Calculated properties

According to r2SCAN meta-GGA, TiPd (space group P4/mmm) has a N(EF) of 0.82 per eV per atom. According to r2SCAN meta-GGA, Cu2Th (space group No. 191) has a hyperbolic bandwidth of 0.00 eV and an average interband ε₂ between 800 and 2500 nm of 45. According to r2SCAN meta-GGA, IrCoZr3 (space group No. 12) has a net magnetic moment μ of 0.1 μB per atom. At the r2SCAN+rVV10 level, C14H10CdN12S2 (space group No. 15) shows an E_form of 0.1 eV per atom. At the r2SCAN meta-GGA level, Au6Ca2Ba (space group No. 71) shows a main component Vzz of the EFG tensor at Ba of 5.31 ×10²¹ V/m², a Ba quadrupolar asymmetry parameter ηQ of 0.94, a magnitude of the Ba quadrupole coupling constant of 30.3 MHz, a highest NQR transition frequency for Ba of 17.2 MHz, a main component Vzz of the EFG tensor at Ca of 0.73 ×10²¹ V/m² and a Ca quadrupolar asymmetry parameter ηQ of 0.66. According to r2SCAN+rVV10, PuIBr (space group No. 12) has a per-atom electron population of the occupied Pu(6d) states of 1.9, a per-atom electron population of the occupied Pu(5f) states of 5.6, a plutonium 5f band centre (filled states only, Fermi level at zero) of -1.04 eV, a per-atom electron population of the occupied I(5p) states of 5.0, an iodine 5p band centre (filled states only, Fermi level at zero) of -4.19 eV and a per-atom electron population of the occupied Br(4p) states of 5.2. According to r2SCAN meta-GGA, FeTiSi2 (space group No. 55) has an elastic stiffness C44 of 118 GPa, an elastic stiffness C55 of 124 GPa and an elastic stiffness C66 of 103 GPa. According to HSE06 hybrid DFT, Mn6SrO12 (space group No. 12) has a calculated bandgap of 1.5 eV. According to r2SCAN meta-GGA, Ga3AuPd4La2 (space group No. 115) has a main component Vzz of the EFG tensor at La of -3.74 ×10²¹ V/m², a La quadrupolar asymmetry parameter ηQ of 0.48, a magnitude of the La quadrupole coupling constant of 18.7 MHz and a highest NQR transition frequency for La of 3.90 MHz. According to r2SCAN meta-GGA, Mg2RaH6 (space group No. 123) has an E_form of -0.3 eV per atom. At the r2SCAN meta-GGA level, Zr4Rh7Ge6 (space group Im-3m) shows a σ_abs/V for a small spherical nanoparticle in water at λ = 400–700 nm of 11 μm²/μm³ and a σ_abs/V for a small spherical nanoparticle in water at λ = 700–1350 nm of 2.6 μm²/μm³. According to r2SCAN+rVV10, K2Sb2TeSe3 (space group No. 1) has an average partial charge on potassium by Bader partitioning of 0.81 e, an average partial charge on antimony by Bader partitioning of 0.85 e, an average partial charge on tellurium by Bader partitioning of -0.69 e and an average partial charge on selenium by Bader partitioning of -0.88 e. At the r2SCAN meta-GGA level, Ru4SrP12 (space group No. 204) shows a N(EF) of 0.21 per eV per atom. According to r2SCAN+U, K4NiO4 (space group P42/nmc) has a density-of-states mass of conduction electrons of 12 m_0, a CB effective density of states at room temperature of 1.1e+21 cm^-3, an energy distance to the next-lowest conduction band with the same spin orientation of 0.90 eV, a hole DOS effective mass of 22 m_0, an effective density of states in the valence band at room temperature of 2.6e+21 cm^-3 and an E(VB) − E(VB−1) in the spin channel of the valence-band maximum of 0.15 eV. According to r2SCAN+rVV10, C20H26Cl4F2N8P4 (space group P-1) has a nearest-neighbour bond length d(C–H) of 1.08 Å, a nearest-neighbour bond length d(C–F) of 1.36 Å, a shortest C–C distance of 1.38 Å, a nearest-neighbour bond length d(C–N) of 1.45 Å, a nearest-neighbour bond length d(P–N) of 1.55 Å and a nearest-neighbour bond length d(P–Cl) of 2.04 Å. According to r2SCAN meta-GGA, CaMnCuAs2 (space group I-4m2) has a main component Vzz of the EFG tensor at As of -6.19 ×10²¹ V/m², an As quadrupolar asymmetry parameter ηQ of 0.64, a magnitude of the As quadrupole coupling constant of 46.5 MHz and a highest NQR transition frequency for As of 24.8 MHz. According to r2SCAN meta-GGA, Mg2VO7P (space group No. 8) has an elastic stiffness C46 of 1.8 GPa. According to r2SCAN meta-GGA, Ba3Pd2Ag3 (space group Cmcm) has a Ba 5d partial density of states at the Fermi level per eV per Ba atom of 0.42, a Pd 4d partial density of states at the Fermi level per eV per Pd atom of 0.10 and an Ag 4d partial density of states at the Fermi level per eV per Ag atom of 0.028. According to r2SCAN+rVV10, RhFr3Cl6 (space group No. 12) has an effective mass of electrons of 1.30 m_0. At the r2SCAN meta-GGA level, Mo3W4V4 (space group No. 12) shows an unscreened Drude plasma frequency ħω_p of 6.07 eV, an unscreened plasma energy (minimum over polarisation directions) of 5.51 eV, a ħω of the lowest plasmon of 10.78 eV, a −ε1/ε2 at 633 nm of 0.05, a solar energy absorption of an opaque layer of 35 % and a VLT (10 nm film) of 17 %. According to r2SCAN+rVV10, C8H24N7Ta (space group No. 12) has a per-atom electron population of the occupied H(1s) states of 0.7 and a hydrogen 1s band centre (filled states only, valence band top at zero) of -5.79 eV. According to r2SCAN shifted to the HSE06 gap, SnMn2Na2S6 (space group No. 12) has a n at 589 nm along the indicatrix axis 32° from the crystallographic c axis of 2.18, a RI at 589 nm (vibration direction 51° from a) of 2.65 and a refractive index nb at 589 nm of 3.17. At the r2SCAN meta-GGA level, Zr6IrGe2 (space group P-62m) shows an imaginary part of the dielectric constant due to interband transitions at 3 eV of 14 and an imaginary part of the dielectric constant due to interband transitions at 5 eV of 10. According to r2SCAN+rVV10, Au2SiTe3 (space group Cc) has an effective mass of electrons of 0.60 m_0. At the r2SCAN+rVV10 level, B1 NdTe shows an average partial charge on neodymium by Bader partitioning of 1.50 e and an average partial charge on tellurium by Bader partitioning of -1.50 e. At the r2SCAN meta-GGA level, In3ZnMg12 (space group No. 123) shows a Re εr at 633 nm wavelength of -28 and an imaginary permittivity ε″ at 633 nm of 13. At the r2SCAN meta-GGA level, Cu2PdCoSc4 (space group No. 166) shows a maximum spin moment within an atomic sphere of 1.38 μB. According to r2SCAN meta-GGA, the 189Os Mössbauer spectrum of Cs3OsF7 (space group P4/mbm) has an Os IS (vs. 189Ir source) of 1.47 mm/s. According to r2SCAN meta-GGA, AlRuLa2 (space group No. 185) has an average interband ε₂ between 800 and 2500 nm of 36. At the r2SCAN meta-GGA level, NiPtSb4 (space group P2/m) shows an intraband plasma frequency of 3.87 eV, a root-mean-square Fermi velocity of 6.32 ×10⁵ m/s, a product of electrical resistivity ρ and carrier mean free path λ of 22.0 ×10⁻¹⁶ Ω m², a minimum plasma energy ħω_p of 3.24 eV, a Drude plasma energy (maximum over directions) of 4.37 eV and a ρλ product along the best axis of 18.8 ×10⁻¹⁶ Ω m². According to r2SCAN+U shifted to the HSE06 gap, MgV2P2O8 (space group No. 15) has a RI (long-wavelength limit) of 1.73, an electronic contribution to the dielectric constant of 2.98, a real part of the complex refractive index at 589 nm of 1.75, a birefringence in the long-wavelength limit of 0.012, a birefringence at 589 nm of 0.014 and an Abbe number (νd) of 48. At the r2SCAN+U+rVV10 level, CuGeO3 (space group No. 12) shows a convex hull distance ΔE_hull of 77 meV/atom and a density of 5.47 g/cm3. As measured, CuGeO3 (Pmma) has a density of 5.11 g/cm³.